First-principles data

Q: What does MACE-MPA-0 (machine-learned potential) give for V₁₀Cr [C2/m]?
A: The shear modulus (Hill average) is 35.12 GPa, the Young's modulus (Hill average) is 99.53 GPa, the Poisson's ratio (Hill average) is 0.417, the longitudinal speed of sound in a polycrystal is 6.168 km/s, the transverse speed of sound in a polycrystal is 2.326 km/s and the elastic Debye temperature is 333.7 K.

Task: estimate the MACE-MPA-0 (machine-learned potential) result for TaV2Cr4Mo [Pmmm].
Answer: shear modulus (Hill average) 80.47 GPa, Young's modulus (Hill average) 217.3 GPa, Poisson's ratio (Hill average) 0.350, longitudinal speed of sound in a polycrystal 6.207 km/s, transverse speed of sound in a polycrystal 2.982 km/s and elastic Debye temperature 419.6 K

Q: What does PET-OMat-S (machine-learned potential) give for Ba₂GeTe₃ [P3̄m1]?
A: The shear modulus (Hill average) is 18.13 GPa, the Young's modulus (Hill average) is 45.87 GPa, the elastic constant C11 is 53.87 GPa, the elastic constant C12 is 15.65 GPa, the elastic constant C13 is 25.78 GPa and the elastic constant C33 is 51.85 GPa.

Task: estimate the optPBE-vdW result for carbon dioxide (CO₂) [P4₂/mnm].
Answer: shear modulus (Hill average) 3.46 GPa, Young's modulus (Hill average) 9.27 GPa, elastic constant C11 10.22 GPa, elastic constant C12 9.40 GPa and elastic constant C13 8.49 GPa
As measured, CO2 (solid, Pa-3) has a Young's modulus of 13.12 GPa (80 K).

Task: estimate the MACE-MPA-0 (machine-learned potential) result for Ga₂InB₂As₅ [Imm2].
Answer: shear modulus (Hill average) 29.49 GPa, Young's modulus (Hill average) 76.25 GPa, Poisson's ratio (Hill average) 0.293, Vickers hardness (empirical estimate) 4.453 GPa, longitudinal speed of sound in a polycrystal 4.356 km/s and transverse speed of sound in a polycrystal 2.358 km/s

Task: estimate the SevenNet-l3i5 (machine-learned potential) result for ScInPbBr₆ [P312].
Answer: shear modulus (Hill average) 3.59 GPa, Young's modulus (Hill average) 9.64 GPa, elastic constant C11 19.99 GPa, elastic constant C12 13.93 GPa, elastic constant C13 6.54 GPa and elastic constant C33 9.39 GPa

Q: What does PET-OMAD-S (machine-learned potential) give for Mg₂NiO₄ [Imma]?
A: The shear modulus (Hill average) is 75.99 GPa, the Young's modulus (Hill average) is 195.2 GPa, the Poisson's ratio (Hill average) is 0.284, the longitudinal speed of sound in a polycrystal is 7.913 km/s, the transverse speed of sound in a polycrystal is 4.345 km/s and the elastic Debye temperature is 667.2 K.

Task: estimate the SevenNet-l3i5 (machine-learned potential) result for Ti₃Pt₂NiSi₃ [Cc].
Answer: shear modulus (Hill average) 50.41 GPa, Young's modulus (Hill average) 137.5 GPa, highest zone-centre vibration of the computed cell 337.9 cm⁻¹, energy relative to the Imm2 order 0.328 meV/atom, Poisson's ratio (Hill average) 0.364 and longitudinal speed of sound in a polycrystal 5.521 km/s

Task: estimate the PET-OMAD-S (machine-learned potential) result for TaW₅ [C2/m].
Answer: shear modulus (Hill average) 107.8 GPa, Young's modulus (Hill average) 285.7 GPa, Poisson's ratio (Hill average) 0.326, longitudinal speed of sound in a polycrystal 4.677 km/s, transverse speed of sound in a polycrystal 2.378 km/s and elastic Debye temperature 315.0 K

Task: estimate the MACE-MPA-0 (machine-learned potential) result for NbZr2N [Immm].
Answer: shear modulus (Hill average) 42.43 GPa, Young's modulus (Hill average) 114.8 GPa, Poisson's ratio (Hill average) 0.353, longitudinal speed of sound in a polycrystal 5.209 km/s, transverse speed of sound in a polycrystal 2.483 km/s and elastic Debye temperature 320.5 K

Q: What does MACE-MPA-0 (machine-learned potential) give for Ga₄BAs₄Sb [R3m]?
A: The shear modulus (Hill average) is 30.95 GPa, the Young's modulus (Hill average) is 80.26 GPa, the elastic constant C11 is 106.5 GPa, the elastic constant C12 is 45.60 GPa, the elastic constant C13 is 39.50 GPa and the elastic constant C33 is 130.9 GPa.

Task: estimate the MACE-MPA-0 (machine-learned potential) result for V₈CrMo [C2/m].
Answer: shear modulus (Hill average) 46.90 GPa, Young's modulus (Hill average) 130.9 GPa, Poisson's ratio (Hill average) 0.396, longitudinal speed of sound in a polycrystal 6.281 km/s, transverse speed of sound in a polycrystal 2.607 km/s and elastic Debye temperature 370.0 K

Task: estimate the DFT (PBEsol) result for MgHg₂Zn₂Se₅ [R3m].
Answer: shear modulus (Hill average) 17.32 GPa, Young's modulus (Hill average) 46.94 GPa, elastic constant C11 76.31 GPa, elastic constant C12 42.33 GPa, elastic constant C13 38.90 GPa and elastic constant C33 95.19 GPa

Task: estimate the SevenNet-0 (machine-learned potential) result for LaYCu2Si2 [P-3m1].
Answer: shear modulus (Hill average) 30.36 GPa, Young's modulus (Hill average) 81.46 GPa, elastic constant C11 144.6 GPa, elastic constant C12 74.28 GPa, elastic constant C13 68.83 GPa and elastic constant C33 88.92 GPa

Q: What does Stillinger-Weber (force field) give for Cd₅ZnSe₄Te₂ [P3m1]?
A: The shear modulus (Hill average) is 24.37 GPa, the Young's modulus (Hill average) is 62.89 GPa, the elastic constant C11 is 84.81 GPa, the elastic constant C12 is 34.42 GPa, the elastic constant C13 is 30.91 GPa and the elastic constant C33 is 87.74 GPa.

Task: estimate the MACE-MPA-0 (machine-learned potential) result for Pb₇SnSe₈ [Fm3̄m].
Answer: shear modulus (Hill average) 21.62 GPa, Young's modulus (Hill average) 55.74 GPa, elastic constant C11 98.52 GPa, elastic constant C12 16.70 GPa, elastic constant C44 13.70 GPa and Poisson's ratio (Hill average) 0.289

Q: What does PET-OMat-S (machine-learned potential) give for Mg₃CdSnO₆ [R3m]?
A: The shear modulus (Hill average) is 26.78 GPa, the Young's modulus (Hill average) is 73.89 GPa, the elastic constant C11 is 147.0 GPa, the elastic constant C12 is 101.0 GPa, the elastic constant C13 is 59.35 GPa and the elastic constant C33 is 187.7 GPa.

Q: What does SevenNet-0 (machine-learned potential) give for RbMnSe2 [C2/c]?
A: The shear modulus (Hill average) is 4.82 GPa, the Young's modulus (Hill average) is 12.48 GPa, the highest zone-centre vibration of the computed cell is 248.2 cm⁻¹, the Poisson's ratio (Hill average) is 0.294, the longitudinal speed of sound in a polycrystal is 2.060 km/s and the transverse speed of sound in a polycrystal is 1.113 km/s.

Task: estimate the SevenNet-0 (machine-learned potential) result for TaW₆Ru [P4/mmm].
Answer: shear modulus (Hill average) 29.61 GPa, Young's modulus (Hill average) 85.95 GPa, elastic constant C11 351.6 GPa, elastic constant C12 266.5 GPa, elastic constant C13 272.8 GPa and elastic constant C33 333.0 GPa

Task: estimate the SevenNet-l3i5 (machine-learned potential) result for Co7Au2 [P-31m].
Answer: shear modulus (Hill average) 49.49 GPa, Young's modulus (Hill average) 132.8 GPa, elastic constant C11 224.9 GPa, elastic constant C12 125.1 GPa, elastic constant C13 77.12 GPa and elastic constant C33 250.9 GPa

Q: What does PET-MAD-S 1.6+D3(BJ) (machine-learned potential) give for C₆H₈Cl₄Hg₂N₂ [P1̄]?
A: The shear modulus (Hill average) is 4.70 GPa, the Young's modulus (Hill average) is 12.56 GPa and the Poisson's ratio (Hill average) is 0.337.

Task: estimate the PET-OMat-S+D3(BJ) (machine-learned potential) result for ScSb₃Se₄Te₂ [Cm].
Answer: shear modulus (Hill average) 18.57 GPa, Young's modulus (Hill average) 47.39 GPa and Poisson's ratio (Hill average) 0.276

Task: estimate the r²SCAN+D3(BJ) result for C₇H₃F₂P [P2₁/m].
Answer: shear modulus (Hill average) 3.00 GPa, Young's modulus (Hill average) 7.99 GPa and Poisson's ratio (Hill average) 0.333

Q: What does MACE-MPA-0 (machine-learned potential) give for Au₄NiCd [P4/mmm]?
A: The shear modulus (Hill average) is 21.00 GPa, the Young's modulus (Hill average) is 59.45 GPa, the elastic constant C11 is 124.2 GPa, the elastic constant C12 is 107.4 GPa, the elastic constant C13 is 116.3 GPa and the elastic constant C33 is 137.5 GPa.